Calculations on Ni(111) on HfO2(110) (polar orthorhombic hafnia structure) with r2SCAN+rVV10 with HSE06 band edges yield a ΦBn of 2.86 eV. In the lab, Ni on HfO2 shows a Schottky barrier for electrons of 3.4 eV (ALD film on (100) Si, internal photoemission).
With r2SCAN+rVV10, we obtain for Ge₃N₄(101̄0) [P31c] with a CuInSe₂(110) [I4̄2d] overlayer a work of separation per unit area of 1.31 J/m^2, a shortest interatomic distance across the interface of 1.84 angstrom and an interface dipole potential of -0.444 eV.
Calculations on P2/c GdTaO4(11-1) on I-42d SiO2(001) with r2SCAN+rVV10 with HSE06 band edges (remark: 4f levels left out) yield a valence band offset (GdTaO₄ relative to SiO₂) of 0.668 eV and a conduction band offset (GdTaO₄ relative to SiO₂) of -1.56 eV.
Calculations on F-43m LiZnN(100) on Fd-3m Gd2Ti2O7(100) with r2SCAN+rVV10 yield a work of separation per unit area of 2.13 J/m^2, a shortest interatomic distance across the interface of 1.78 angstrom and an interface dipole potential of -0.0975 eV.